SrCoRhAs2 in I-4m2 | r²SCAN | magnetic moment 0.00 Bohr magnetons per atom
ScZr2Cu3 in Cmmm | r²SCAN | magnetic moment 0.26 Bohr magnetons per atom